First-principles data

[DFT-r2SCAN] Zn2SeTe [R3m, rhombohedral], (11-20) face, film 8.3 angstroms in thickness: surface energy = 0.31 J/m²
[HSEsol] TiAsI [P3m1, trigonal], two-dimensional crystal, 1 layer thick (remark: doubtful): electron affinity = 4.62 eV
[r²SCANh] Hg2TeSe [P-4m2, tetragonal] (remark: doubtful: it includes the strain energy of another functional's geometry): energy of mixing from HgSe and HgTe in the F-43m structure = 10.29 meV/atom
[DFT-PBEsol] Si4C3Ge [Cm, monoclinic], (010) face, film 4.8 angstroms in thickness: density of states within about 0.2 eV of the Fermi level = 0.316 states/eV per atom
[DFT-PBE] gallium selenide (GaSe), two-dimensional crystal: ionization energy = 5.52 eV
[DFT-PBEsol] Hf3C2N [Immm, orthorhombic], (001) face, film 9.7 angstroms in thickness: surface energy = 4.32 J/m²
[rVV10] MnFePBr [Pmm2, orthorhombic]: lowest optical phonon at the zone centre (negative if imaginary) = 94.88 cm⁻¹
[r²SCAN+rVV10] Ga3AlN3P [Cm], (010) surface, 5.0 Å film: ionization energy = 5.55 eV
[optB88-vdW] MoSe2, neutral Se-on-Mo antisite in a sheet, 36-atom cell: electron affinity = 4.91 eV
[DFT-HSE06] tungsten ditelluride (WTe2), two-dimensional crystal, +1% in-plane biaxial strain: calculated widest gap near the Fermi level = 1.528 eV, calculated gap between filled and empty levels = 1.528 eV
[HSE06@PBE] zinc-blende InP [F-43m], (110) surface, 4.2 Å film: calculated band gap = 2.38 eV; vs measured: bulk InP (zinc blende, F-43m): band gap = 1.34 eV (300 K)
[DFT-PBE] ε-titanium hydride, (101) face, film 7.6 angstroms in thickness: surface energy = 1.27 J/m²
[DFT-PBEsol] w-boron nitride [P63mc, hexagonal], neutral N vacancy (V_N), (0001) biaxial strain ε = +1.5%, 36-atom cell, B-rich limit: formation energy = 5.46 eV
[vdW-DF-C09] Sn2Ge3 [C2/m, monoclinic], (100) face, film thickness: 6.2 Å, termination: H: ionization energy = 4.79 eV
[DFT-PBE] gallium arsenide (GaAs), substitutional Si on the As site (Si_As), substituted fraction x = 1/16: lattice constant a = 5.741 Å, mean distance from the doped site to its 4 nearest neighbours = 2.410 Å, change in volume per atom = -0.337 %
[PET-OMat-S+D3(BJ) (machine-learned potential)] HfSnS2Se2 [Pm]: bulk modulus = 33 GPa
[LDA+U] chromium(III) oxychloride (CrOCl) [Pmmn, orthorhombic], two-dimensional crystal, 1 layer thick: ionization energy = 6.53 eV
[HSE06@PBE] InGaSe2 [Pm, monoclinic], two-dimensional crystal, 2 ML: calculated smallest direct gap = 1.878 eV
[PBE+D3(BJ)] K2ZnCdO3 [P21, monoclinic]: formation energy = -1.32 eV per atom
[PBE0] 2H-tungsten diselenide, substitutional In on the W site (In_W), substituted fraction x = 1/8 (remark: doubtful: the moment doesn't fit the electron count, so bands are partly filled on this k-mesh): net spin moment of the cell = 1.5 μB, largest spin moment on one atom = 0.248 μB
[DFT-PBE] Ta4C3 [R3m, rhombohedral]: density of states within about 0.4 eV of the Fermi level = 0.302 states/eV per atom
[DFT-PBEsol] RbTl2Bi [I4/mmm], under -0.8% of biaxial strain in the (001) plane: density of states within about 0.4 eV of the Fermi level = 0.230 states/eV per atom
[MACE-MPA-0 (machine-learned potential)] SnSiC2 [P3m1, trigonal], substitutional Al on the Si site (Al_Si) (site 1 of 3), substituted fraction x = 1/9: substitution energy = -0.14 eV
[DFT (LDA)] chalcopyrite zinc germanium phosphide [I-42d, tetragonal], (110) face, film 7.8 angstroms in thickness: calculated smallest direct gap = 1.023 eV; vs measured: bulk ZnGeP2 (I-42d): smallest direct gap = 2.39 eV (300 K, reflectance spectra)
[DFT-PBEsol] SnSiGe2 [R3m, rhombohedral], (11-20) face, film thickness: 6.2 Å, termination: H: surface energy relative to the bulk and H2 molecules = 0.268 J/m²
[PET-OMAD-S (machine-learned potential)] Pt2GeSi [P21/m, monoclinic] (remark: without LO-TO splitting): highest zone-center phonon = 380 cm⁻¹
[rev-vdW-DF2] Zn2Al5 [C2/m, monoclinic]: calculated band gap = 0.00 eV
[DFT-HSE06] AgCu3O2 [R-3m], (0001) surface, 12.3 Å film: electron affinity = 4.14 eV
[DFT-PBEsol] RbAlO2 [Pna21]: hole mass (harmonic mean over directions) = 1.900 m_e
[PBE+D3(BJ)] cadmium telluride (CdTe), (110) face, film 11.4 angstroms in thickness: electron affinity = 3.82 eV; vs measured: CdTe (F-43m): electron affinity = 4.28 eV (p-type)
[DFT-PBE] InAl3Sb4 [Pmm2, orthorhombic], neutral interstitial Li atom (Li_i), periodic cell with 32 atoms: largest shift of a host atom = 0.067 Å
[PBE0@PBE] Cd2SeTe [P3m1, trigonal], (11-20) face, film 6.7 angstroms in thickness: calculated smallest direct gap = 3.084 eV